SSc (10-10) (space group No. 194) (thickness t = 9.2 Å) was studied in r2SCAN, where its density of electronic states g(E) within roughly 0.2 eV on either side of the Fermi level equals 0.617 states/eV per atom. BaLa2Zn3 (110) (space group No. 123) (thickness t = 5.3 Å) was studied in HSE06 (remark: doubtful), where its density of electronic states g(E) within roughly 0.2 eV on either side of the Fermi level equals 0.885 states/eV per atom. Within r2SCAN+SOC, the (11-20) surface of RuIrPd (space group P3m1) (8.1 Å film) is found to have a density of electronic states g(E) within roughly 0.2 eV on either side of the Fermi level of 1.213 states/eV per atom. ordered CdS0.5Se0.5 (space group No. 141) was studied in OFR2, where its density of electronic states g(E) within roughly 0.2 eV on either side of the Fermi level equals 0.153 states/eV per atom. AgHfZr2 (110) (space group No. 123) (thickness t = 8.9 Å) was studied in HSE06, where its density of electronic states g(E) within roughly 0.2 eV on either side of the Fermi level equals 0.856 states/eV per atom. Within PBEsol, a (001) film of TaRh (about 11 Å thick ({0001} on the underlying hexagonal axes)) is found to have a density of electronic states g(E) within roughly 0.2 eV on either side of the Fermi level of 0.864 states/eV per atom. Within vdW-DF3-opt2, InPt2Sr2 (space group No. 15) is found to have a density of electronic states g(E) within roughly 0.2 eV on either side of the Fermi level of 0.388 states/eV per atom. Within PBEsol, a (10-10) slab of Pt2SnY (thickness t ≈ 12 Å) is found to have a density of electronic states g(E) within roughly 0.2 eV on either side of the Fermi level of 0.492 states/eV per atom. Within r2SCAN, the (100) surface of φ-AgIn2 (space group I4/mcm) (6.8 Å film) (remark: doubtful) is found to have a density of electronic states g(E) within roughly 0.2 eV on either side of the Fermi level of 0.420 states/eV per atom. IrRu3 (11-20) (space group No. 187) (thickness t = 5.4 Å) was studied in vdW-DF-cx, where its density of electronic states g(E) within roughly 0.2 eV on either side of the Fermi level equals 1.483 states/eV per atom. Within PBEsol+SOC, MnNbRuTi (110) (space group No. 216) (thickness t = 4.3 Å) is found to have a density of electronic states g(E) within roughly 0.2 eV on either side of the Fermi level of 1.254 states/eV per atom, a max. atomic spin moment ms of 2.789 Bohr magnetons and a magnitude of the largest atomic orbital magnetic moment of 0.019 Bohr magnetons. An isolated sheet of S2Se2SnZr (space group No. 12) (1 layer thick) was studied in LDA, where its density of electronic states g(E) within roughly 0.2 eV on either side of the Fermi level equals 0.196 states/eV per atom.